Simulation summary

monoclinic ZrO$_2$, hydrogen interstitial defect paired with niobium incorporated on the zirconium sublattice, charge -1, spin 1/2, about C1 symmetry, nucleus: Zr with 7 O at 2.07 to 2.27 Å, 3.53 Å from the atom with the most spin by PBEsol on HSE06 geometries (remark: hardly checked against measurements for such a metal; the isotropic part is numerically unsure by about 3 MHz; the isotropic part lacks core polarization) -> isotropic ⁹¹Zr HFCC -6.20 MHz